Calculations on an Ir_Hf center in baddeleyite-type HfO2 (charge +2, spin 3/2, about C1 symmetry, nucleus: Ir with 6 O at 1.86 to 2.01 Å, part of the defect and with the most spin) with PBEsol on HSE06 geometries (remark: the ground state is unsure) yield a net spin on the atom (in its Voronoi cell) of 1.440 electrons.